reaction 1/2 [CoCl2]2(g) + 1/2 Si2H6(g) → Co(s) + SiCl2(g) + 3/2 H2(g); r2SCAN+rVV10//rev-vdW-DF2 (remark: this method missed its lab check, putting depositions too far uphill); electronic reaction energy -0.17 eV; reaction free energy with each gas at 1 bar (200 °C) -1.02 eV; reaction free energy with each gas at 1 bar (300 °C) -1.17 eV; reaction free energy with each gas at 1 bar (400 °C) -1.33 eV
reaction MoO2(acac)2(g) + 3 H2O(g) → Mo(s) + 7/2 C2H4(g) + 3 HCHO(g) + 3 O2(g), acac: acetylacetonate; RPBE//rev-vdW-DF2 (remark: this method missed its lab check, putting depositions too far uphill); electronic reaction energy 17.50 eV; reaction free energy with each gas at 1 bar (200 °C) 12.68 eV; reaction free energy with each gas at 1 bar (300 °C) 11.81 eV; reaction free energy with each gas at 1 bar (400 °C) 10.95 eV
reaction WH2Cp2(g) + 2 NH3(g) → W(s) + 4 C2H4(g) + 2 HCN(g); optB88-vdW//rev-vdW-DF2 (remark: this method missed its lab check, putting depositions too far uphill); electronic reaction energy 3.31 eV; reaction free energy with each gas at 1 bar (200 °C) 0.49 eV; reaction free energy with each gas at 1 bar (300 °C) -0.06 eV; reaction free energy with each gas at 1 bar (400 °C) -0.59 eV